crystal & symmetry & functional & result \\
\hline
Ag₆AuSb & P1̄ & r2SCAN meta-GGA & ⟨ε2^inter⟩ (800–2500 nm) 41 \\
LiCeCu₂P₂ & P3̄m1 & r2SCAN meta-GGA & opaque-surface solar absorptance α_sol 55 %; fraction of daylight transmitted by a 10-nm-thick film 27 %; spectral width of the hyperbolic regime 0.00 eV; ⟨ε2^inter⟩ (800–2500 nm) 9.2 \\
SrNiZn2 & R-3m & r2SCAN meta-GGA & enthalpy of formation -0.23 eV/atom \\
Ca2AgGaF8 & Cmmm & r2SCAN meta-GGA & electron effective mass 0.62 m₀ \\
Sr₂CaNbO₆ & P2₁/c & r2SCAN meta-GGA & d ln μ/d ln V of the magnetic moment μ 0.24; bulk modulus under hydrostatic loading 116 GPa \\
K₂TaO₃F & I4mm & r2SCAN meta-GGA & average volume per atom 15.3 Å^3/atom \\
Ga7Te10 & R32 & r2SCAN+rVV10 & in-plane (ab) hole effective mass 2.8 m₀; effective hole mass along the crystallographic c axis 2.0 m₀ \\
LaIr₂Ga₅ & Immm & r2SCAN meta-GGA & CIE L* 77; a* value 1; color parameter b* 4; chroma C* 4 \\
Ni₂Rh₄Zn & C2/m & r2SCAN meta-GGA & nickel 3d occupation number per atom 8.7; centroid of the occupied Ni 3d PDOS (EF = 0) -2.09 eV; rhodium 4d occupation number per atom 8.3; centroid of the occupied Rh 4d PDOS (EF = 0) -2.86 eV; zinc 3d occupation number per atom 10; centroid of the occupied Zn 3d PDOS (EF = 0) -7.22 eV \\
ScHf2Fe4Si4 & C2/m & r2SCAN meta-GGA & d ln μ/d ln V of the magnetic moment μ 1.51; bulk modulus under hydrostatic loading 146 GPa \\
Ta₄GaP & P4/mcc & r2SCAN meta-GGA & tantalum 5d occupation number per atom 4.1; centroid of the occupied Ta 5d PDOS (EF = 0) -2.59 eV; gallium 4s occupation number per atom 1.0; centroid of the occupied Ga 4s PDOS (EF = 0) -7.84 eV; gallium 4p occupation number per atom 2.5; centroid of the occupied Ga 4p PDOS (EF = 0) -3.75 eV \\
NiTiVS4 & Imma & r2SCAN meta-GGA & mean net atomic charge of Ni from Bader analysis 0.66 e; mean net atomic charge of Ti from Bader analysis 1.81 e; mean net atomic charge of V from Bader analysis 1.51 e; mean net atomic charge of S from Bader analysis -0.99 e \\
C₁₃SbN₂H₁₁Br₂ & Cm & r2SCAN+rVV10 & energy above the convex hull 202 meV atom⁻¹; E_coh 4.95 eV/atom; density 2.28 g/cm^3; formation energy per atom including spin-orbit coupling -0.078 eV/atom \\
KAgTeCl₆ & P312 & r2SCAN+rVV10 & shortest Te–Cl distance 2.56 angstrom; shortest Ag–Cl distance 2.73 angstrom; shortest K–Cl distance 3.09 angstrom \\
Sr₂InN & Cmcm & r2SCAN+rVV10 & abs. cross section per particle volume (small sphere in water, 400–700 nm) 22 μm²/μm³; abs. cross section per particle volume (small sphere in water, 700–1350 nm) 7.8 μm²/μm³ \\
K2MnCrCl6 & I4/m & r2SCAN+U+rVV10 & maximum sphere-projected spin moment 4.44 Bohr magnetons \\